Relaxed structures from a DFT study of Ge on As's site at the B core of the 90° Shockley partial in BAs (F-43m)

They can include metastable forms and reference structures, such as a clean host or a free molecule. Learned potentials proposed many of the starting structures, and made any amorphous part.

The defect in the dipole's cell (As287B288Ge, charge -1), relaxed in r2SCAN:
576
Lattice="16.5858 -16.6472 0.0114 18.557 16.6472 -0.0169 0 0 13.5337" pbc="T T T"
As 17.332 -14.205 0.023
B 19.244 -13.497 0.024
As 13.288 -11.441 0.016
As 19.156 -11.425 0.016
B 15.241 -10.737 0.018
B 21.073 -10.704 0.011
As 9.283 -8.677 0.016
As 15.205 -8.655 0.013
As 21.042 -8.651 0.008
B 17.163 -7.966 0.013
As 17.18 -5.889 0.012
As 22.987 -5.918 0.004
B 24.933 -5.261 0.02
B 7.257 -5.169 0.01
B 13.264 -5.172 0.007
B 19.144 -5.203 0.009
As 24.964 -3.21 0.029
As 7.192 -3.076 0.002
As 13.336 -3.083 0.013
As 19.224 -3.129 0.009
B 3.215 -2.43 0.024
B 15.354 -2.414 0.009
B 21.196 -2.449 0.001
As 15.575 -0.339 0.023
B 0.989 0.354 0.033
B 17.56 0.351 0.003
As 17.791 2.423 0.009
As 29.999 2.377 0.016
As 6.496 2.486 0.006
As 12.066 2.549 0.022
B 25.823 3.015 0.034
B 19.781 3.118 0.006
B 31.94 3.129 0.01
B 14.001 3.179 0.008
As 25.848 5.134 0.015
As 14.076 5.227 0.008
As 19.888 5.193 0.006
B 27.84 5.847 0.004
B 16.019 5.904 0.005
B 21.871 5.875 0.008
As 10.251 7.974 -0.007
As 16.052 7.963 0.006
As 21.905 7.962 0.006
B 12.19 8.637 0.014
B 17.992 8.66 0.002
B 23.874 8.655 0.01
As 12.182 10.675 0.031
As 17.976 10.731 0.001
As 23.86 10.752 0.003
B 14.103 11.374 -0.004
B 19.913 11.432 0.001
As 19.838 13.509 0.001
B 15.941 14.179 -0.007
B 26.906 -2.583 0.106
As 2.992 -0.339 0.066
B 6.75 0.391 0.076
B 11.607 0.567 0.287
As 27.208 -0.588 0.403
B 9.959 0.542 0.986
As 29.488 -0.554 1.548
As 9.332 2.521 1.521
B 10.282 -5.118 1.643
As 10.29 -2.996 1.601
B 7.366 5.965 1.644
As 14.411 -14.213 1.711
B 16.338 -13.5 1.714
As 16.24 -11.428 1.708
As 22.043 -11.399 1.693
B 12.258 -10.781 1.707
B 18.176 -10.731 1.707
As 12.237 -8.669 1.699
As 18.139 -8.66 1.703
As 23.933 -8.652 1.679
B 8.29 -7.961 1.708
B 14.213 -7.967 1.706
B 20.081 -7.963 1.701
B 25.876 -8.005 1.695
As 25.874 -5.977 1.705
As 14.228 -5.872 1.706
As 20.096 -5.899 1.7
As 8.291 -5.836 1.697
B 16.213 -5.193 1.705
B 22.046 -5.219 1.696
As 22.112 -3.152 1.698
As 4.247 -3.103 1.717
As 16.292 -3.112 1.708
B 29.701 -2.58 1.696
B 24.064 -2.491 1.714
B 6.202 -2.369 1.731
B 18.284 -2.427 1.7
B 12.376 -2.345 1.684
As 18.48 -0.353 1.692
As 24.236 -0.408 1.683
B 20.483 0.342 1.668
B 33.232 0.347 1.685
B 14.694 0.363 1.721
As 14.897 2.44 1.703
As 20.742 2.411 1.69
As 3.645 2.452 1.707
B 28.873 2.983 1.704
B 16.86 3.126 1.701
B 22.779 3.076 1.692
B 5.521 3.194 1.688
B 11.18 3.298 1.685
As 28.829 5.121 1.695
As 16.963 5.197 1.698
As 22.857 5.167 1.696
As 11.204 5.301 1.692
B 24.859 5.834 1.716
B 13.141 5.934 1.698
B 18.925 5.891 1.697
As 13.158 7.969 1.704
As 18.964 7.967 1.696
As 24.877 7.955 1.702
B 15.089 8.657 1.697
B 20.922 8.662 1.696
As 15.072 10.711 1.697
As 20.91 10.746 1.694
B 16.993 11.419 1.692
B 22.863 11.456 1.696
As 16.92 13.486 1.687
B 18.83 14.199 1.691
As 18.619 16.291 1.698
B 27.804 -5.321 1.753
As 27.8 -3.294 1.796
As 12.723 -0.274 1.773
B 3.972 0.372 1.769
As 26.739 2.314 1.774
As 6.044 -0.268 1.872
B 26.194 0.284 1.933
Ge 9.835 -0.233 3.019
B 8.358 3.269 3.244
B 9.38 -2.297 3.292
As 32.281 -0.383 3.345
B 23.304 0.304 3.347
B 30.24 0.311 3.318
As 8.333 5.291 3.313
As 17.336 -14.204 3.404
B 19.246 -13.493 3.407
As 13.284 -11.448 3.397
As 19.155 -11.427 3.398
B 15.239 -10.742 3.397
B 21.075 -10.722 3.391
As 9.28 -8.68 3.398
As 15.204 -8.66 3.395
As 21.04 -8.666 3.39
B 17.163 -7.969 3.394
B 22.971 -7.982 3.377
B 11.251 -7.949 3.386
As 17.181 -5.892 3.393
As 22.973 -5.943 3.386
As 11.254 -5.829 3.368
B 24.914 -5.317 3.391
B 13.251 -5.155 3.397
B 19.143 -5.203 3.391
B 7.301 -5.113 3.398
As 24.929 -3.298 3.397
As 30.641 -3.209 3.407
As 13.303 -3.058 3.405
As 19.222 -3.131 3.389
As 7.301 -2.984 3.393
B 3.198 -2.435 3.4
B 15.337 -2.406 3.403
B 21.186 -2.446 3.386
As 21.351 -0.37 3.372
As 2.975 -0.342 3.415
As 15.552 -0.332 3.438
B 0.997 0.356 3.392
B 11.79 0.409 3.441
B 17.563 0.352 3.409
As 17.796 2.424 3.392
As 23.714 2.364 3.414
As 29.968 2.385 3.377
As 12.033 2.475 3.372
As 6.474 2.555 3.393
B 13.975 3.148 3.391
B 19.788 3.115 3.385
B 31.928 3.118 3.378
As 25.843 5.128 3.433
As 14.065 5.209 3.389
As 19.892 5.194 3.386
B 27.84 5.84 3.395
B 16.012 5.893 3.388
B 21.876 5.877 3.387
B 10.252 5.966 3.376
As 10.252 7.989 3.387
As 16.047 7.955 3.387
As 21.912 7.969 3.385
B 12.194 8.637 3.4
B 17.988 8.655 3.387
B 23.887 8.671 3.389
As 12.188 10.668 3.42
As 17.972 10.727 3.384
As 23.885 10.78 3.384
B 14.101 11.383 3.395
B 19.907 11.427 3.384
As 19.83 13.502 3.38
B 15.939 14.181 3.377
B 26.827 -2.594 3.504
B 25.813 3.008 3.475
B 6.929 0.569 3.712
As 26.52 -0.592 3.802
B 8.566 0.564 4.413
As 24.227 -0.563 4.933
As 9.187 2.513 4.931
As 10.28 -3.003 5.026
B 33.222 0.346 5.048
B 7.374 5.953 5.03
As 14.396 -14.217 5.089
B 16.329 -13.507 5.094
As 16.235 -11.433 5.091
As 22.041 -11.391 5.091
B 12.283 -10.748 5.088
B 18.172 -10.736 5.09
As 12.253 -8.653 5.078
As 18.135 -8.665 5.087
As 23.937 -8.655 5.065
B 8.288 -7.966 5.091
B 14.222 -7.958 5.085
B 20.075 -7.972 5.082
B 25.874 -7.988 5.087
As 25.873 -5.958 5.096
As 14.237 -5.87 5.082
As 20.087 -5.912 5.083
As 8.29 -5.843 5.085
B 27.808 -5.306 5.122
B 16.219 -5.193 5.084
B 22.031 -5.241 5.077
B 10.276 -5.123 5.07
As 22.081 -3.192 5.078
As 4.224 -3.122 5.085
As 16.303 -3.116 5.085
B 24.022 -2.576 5.074
B 29.661 -2.506 5.087
B 6.157 -2.374 5.079
B 18.292 -2.426 5.082
B 12.331 -2.342 5.116
As 18.493 -0.351 5.091
As 29.481 -0.411 5.056
B 20.473 0.347 5.072
B 3.844 0.368 5.123
B 14.58 0.369 5.15
As 14.883 2.439 5.09
As 20.73 2.418 5.083
As 3.642 2.458 5.089
B 16.857 3.121 5.083
B 22.748 3.098 5.084
B 28.955 3.088 5.095
B 5.527 3.212 5.091
B 11.126 3.174 5.055
As 11.175 5.231 5.062
As 16.962 5.195 5.081
As 22.847 5.181 5.084
As 28.88 5.175 5.083
B 13.119 5.9 5.08
B 18.925 5.887 5.079
B 24.845 5.857 5.1
As 13.146 7.949 5.088
As 18.963 7.963 5.078
As 24.872 7.965 5.086
B 15.084 8.638 5.079
B 20.921 8.655 5.078
As 15.073 10.693 5.078
As 20.905 10.738 5.075
B 16.991 11.416 5.075
B 22.855 11.442 5.074
As 16.924 13.489 5.071
B 18.837 14.2 5.072
As 18.632 16.292 5.061
As 27.798 -3.275 5.157
As 5.797 -0.29 5.177
As 12.5 -0.252 5.227
As 26.987 2.348 5.163
B 27.53 0.306 5.32
As 8.67 -0.26 6.401
As 11.271 -5.856 6.749
B 9.136 -2.324 6.659
As 21.427 -0.379 6.73
B 23.478 0.305 6.702
B 30.413 0.305 6.719
As 23.752 2.373 6.745
B 8.35 3.263 6.66
As 8.322 5.284 6.72
As 17.331 -14.205 6.79
B 19.244 -13.497 6.789
As 13.289 -11.441 6.783
As 19.156 -11.425 6.783
B 15.241 -10.737 6.784
B 21.073 -10.704 6.777
As 9.282 -8.677 6.783
As 15.205 -8.655 6.78
As 21.042 -8.651 6.775
B 11.258 -7.963 6.769
B 17.163 -7.966 6.779
B 22.979 -7.965 6.76
As 17.18 -5.889 6.778
As 22.987 -5.918 6.77
B 24.933 -5.261 6.786
B 7.257 -5.169 6.776
B 13.264 -5.173 6.774
B 19.144 -5.203 6.775
As 24.964 -3.21 6.796
As 30.642 -3.224 6.762
As 7.191 -3.075 6.768
As 13.338 -3.084 6.771
As 19.224 -3.129 6.775
B 3.213 -2.431 6.79
B 15.355 -2.414 6.775
B 21.196 -2.449 6.767
As 32.356 -0.376 6.75
As 2.987 -0.34 6.832
As 15.577 -0.34 6.79
B 0.985 0.354 6.8
B 17.562 0.351 6.773
As 17.792 2.423 6.776
As 29.999 2.377 6.783
As 6.497 2.485 6.772
As 12.062 2.552 6.787
B 25.823 3.014 6.801
B 19.781 3.118 6.773
B 31.94 3.129 6.777
B 13.999 3.176 6.775
As 25.849 5.133 6.782
As 14.075 5.226 6.775
As 19.888 5.193 6.773
B 27.84 5.846 6.771
B 10.25 5.946 6.751
B 16.018 5.903 6.772
B 21.871 5.875 6.775
As 10.251 7.975 6.76
As 16.051 7.963 6.773
As 21.905 7.962 6.773
B 12.19 8.637 6.781
B 17.992 8.659 6.769
B 23.874 8.655 6.777
As 12.182 10.675 6.797
As 17.975 10.73 6.768
As 23.859 10.752 6.77
B 14.104 11.374 6.762
B 19.912 11.432 6.768
As 19.837 13.508 6.768
B 15.941 14.179 6.76
B 26.906 -2.583 6.873
B 6.74 0.388 6.852
B 11.606 0.566 7.054
As 27.207 -0.588 7.169
B 9.951 0.56 7.754
As 29.488 -0.554 8.315
As 9.327 2.54 8.292
As 23.932 -8.649 8.446
B 10.283 -5.123 8.414
As 10.303 -3.004 8.351
B 12.387 -2.353 8.447
As 24.236 -0.408 8.449
B 20.484 0.342 8.436
B 7.364 5.969 8.411
As 14.411 -14.214 8.477
B 16.337 -13.5 8.48
As 16.24 -11.428 8.475
As 22.042 -11.398 8.46
B 12.259 -10.782 8.474
B 18.176 -10.731 8.473
As 12.238 -8.671 8.466
As 18.139 -8.66 8.469
B 8.291 -7.962 8.476
B 14.214 -7.968 8.473
B 20.081 -7.963 8.467
B 25.875 -8.004 8.462
As 25.874 -5.976 8.472
As 14.23 -5.873 8.472
As 20.096 -5.899 8.467
As 8.291 -5.836 8.463
B 27.804 -5.32 8.52
B 16.214 -5.194 8.472
B 22.046 -5.219 8.463
As 22.112 -3.152 8.464
As 4.243 -3.103 8.484
As 16.294 -3.114 8.474
B 29.702 -2.58 8.463
B 24.064 -2.492 8.48
B 6.198 -2.366 8.496
B 18.285 -2.427 8.467
As 18.483 -0.353 8.459
As 12.727 -0.281 8.529
B 33.231 0.347 8.452
B 3.96 0.373 8.537
B 14.696 0.364 8.491
As 26.739 2.313 8.541
As 14.898 2.44 8.469
As 20.743 2.411 8.457
As 3.643 2.454 8.474
B 28.873 2.983 8.471
B 16.861 3.125 8.468
B 22.779 3.076 8.459
B 5.52 3.194 8.453
B 11.179 3.304 8.45
As 28.829 5.12 8.462
As 16.963 5.197 8.464
As 22.858 5.167 8.463
As 11.203 5.307 8.459
B 24.859 5.834 8.483
B 13.141 5.934 8.465
B 18.925 5.891 8.464
As 13.158 7.97 8.471
As 18.964 7.967 8.463
As 24.878 7.955 8.469
B 15.088 8.656 8.464
B 20.922 8.662 8.463
As 15.072 10.711 8.464
As 20.909 10.746 8.461
B 16.992 11.418 8.459
B 22.863 11.456 8.462
As 16.919 13.486 8.454
B 18.828 14.199 8.458
As 18.617 16.291 8.465
As 27.8 -3.293 8.563
As 6.026 -0.267 8.636
B 26.193 0.283 8.699
As 9.846 -0.236 9.79
B 8.352 3.274 10.016
B 22.97 -7.98 10.144
As 11.257 -5.833 10.135
B 9.409 -2.299 10.055
As 21.351 -0.37 10.139
As 32.28 -0.383 10.112
B 23.304 0.304 10.113
B 30.24 0.31 10.085
As 29.968 2.384 10.144
As 12.025 2.48 10.138
B 31.928 3.118 10.145
As 8.331 5.297 10.081
B 10.251 5.968 10.143
As 19.828 13.502 10.147
B 15.938 14.181 10.144
As 17.335 -14.204 10.171
B 19.245 -13.492 10.174
As 13.284 -11.449 10.164
As 19.154 -11.426 10.165
B 15.239 -10.743 10.164
B 21.074 -10.721 10.158
As 9.28 -8.681 10.165
As 15.205 -8.66 10.162
As 21.039 -8.665 10.157
B 11.252 -7.952 10.153
B 17.164 -7.969 10.161
As 17.181 -5.893 10.16
As 22.973 -5.942 10.153
B 24.914 -5.316 10.157
B 13.254 -5.158 10.164
B 19.143 -5.203 10.158
B 7.31 -5.108 10.164
As 24.929 -3.298 10.164
As 30.641 -3.209 10.174
As 13.309 -3.062 10.173
As 19.222 -3.131 10.156
As 7.298 -2.971 10.159
B 3.196 -2.434 10.168
B 15.341 -2.407 10.17
B 21.187 -2.446 10.153
As 2.97 -0.341 10.184
As 15.555 -0.333 10.205
B 0.994 0.356 10.16
B 11.792 0.394 10.207
B 17.565 0.352 10.175
As 17.797 2.425 10.159
As 23.715 2.364 10.181
As 6.471 2.556 10.159
B 25.814 3.008 10.242
B 13.975 3.141 10.158
B 19.79 3.116 10.152
As 25.843 5.128 10.2
As 14.062 5.207 10.155
As 19.893 5.195 10.153
B 27.84 5.839 10.162
B 16.011 5.89 10.155
B 21.878 5.879 10.153
As 10.251 7.991 10.154
As 16.046 7.954 10.154
As 21.914 7.972 10.152
B 12.194 8.637 10.167
B 17.987 8.654 10.154
B 23.89 8.674 10.156
As 12.188 10.669 10.187
As 17.971 10.726 10.151
As 23.887 10.786 10.15
B 14.101 11.384 10.162
B 19.907 11.427 10.151
B 26.827 -2.594 10.271
B 6.919 0.559 10.453
As 26.52 -0.591 10.57
B 8.562 0.546 11.161
As 24.227 -0.563 11.699
As 9.188 2.515 11.696
As 12.253 -8.654 11.845
As 23.936 -8.653 11.832
B 20.075 -7.972 11.849
As 20.087 -5.912 11.85
B 22.031 -5.241 11.844
B 10.277 -5.124 11.832
As 22.081 -3.192 11.845
As 10.291 -3.004 11.808
B 24.022 -2.576 11.84
B 6.159 -2.369 11.849
B 18.292 -2.426 11.849
As 29.481 -0.411 11.823
B 20.474 0.347 11.838
B 33.222 0.346 11.816
As 20.73 2.418 11.849
B 16.858 3.121 11.849
B 11.128 3.174 11.827
As 11.175 5.232 11.83
As 16.962 5.196 11.848
As 28.88 5.175 11.85
B 13.12 5.899 11.848
B 18.926 5.887 11.845
B 7.372 5.955 11.797
As 18.964 7.963 11.845
B 15.083 8.638 11.846
B 20.921 8.656 11.845
As 15.073 10.692 11.845
As 20.905 10.739 11.841
B 16.991 11.416 11.842
B 22.856 11.444 11.842
As 16.923 13.489 11.838
B 18.836 14.2 11.839
As 18.631 16.292 11.829
As 14.396 -14.217 11.857
B 16.329 -13.507 11.862
As 16.235 -11.433 11.859
As 22.04 -11.391 11.858
B 12.283 -10.749 11.855
B 18.172 -10.736 11.857
As 18.134 -8.665 11.854
B 8.289 -7.966 11.857
B 14.222 -7.959 11.852
B 25.874 -7.988 11.854
As 25.873 -5.957 11.863
As 14.237 -5.871 11.85
As 8.291 -5.842 11.853
B 27.808 -5.306 11.89
B 16.22 -5.193 11.851
As 27.798 -3.274 11.925
As 4.224 -3.121 11.851
As 16.303 -3.116 11.853
B 29.661 -2.506 11.854
B 12.339 -2.346 11.886
As 18.494 -0.352 11.858
As 5.801 -0.286 11.941
B 3.846 0.37 11.888
B 14.581 0.37 11.91
As 26.987 2.348 11.93
As 14.885 2.44 11.858
As 3.64 2.459 11.855
B 22.749 3.098 11.85
B 28.955 3.087 11.862
B 5.525 3.212 11.858
As 22.847 5.181 11.851
B 24.845 5.858 11.867
As 13.146 7.948 11.854
As 24.872 7.966 11.852
As 12.502 -0.256 12.007
B 27.53 0.306 12.087
As 8.685 -0.262 13.165
B 9.136 -2.327 13.43
B 8.35 3.257 13.431
B 11.258 -7.963 13.533
B 22.979 -7.965 13.527
As 11.271 -5.855 13.518
As 30.642 -3.224 13.529
As 21.427 -0.379 13.497
As 32.356 -0.376 13.517
B 23.479 0.305 13.468
B 30.413 0.305 13.486
As 23.752 2.373 13.512
As 8.323 5.281 13.483
B 10.25 5.945 13.519
